{"compound": "a-Al₂O₃ on a-In₃GaZn₂O₈", "system": "mean line of the regular Al atoms inside the amorphous Al2O3 in a stack", "method": "PBEsol on HSE06 geometries", "remark": "one small model of the interface; the frozen core made Al's shifts 12% off in test molecules", "standard deviation of the initial-state Al 2p core-level shift across atoms [eV]": 0.36}